[HSE06] atomic oxygen on the Cu(111) surface: O adsorption energy at 1/4 ML = -1.17 eV, O adsorption energy from 1/4 to 1/2 ML = 0.63 eV, O adsorption energy from 1/2 to 1 ML = 1.57 eV, change in work function at 1/4 ML = 1.3 eV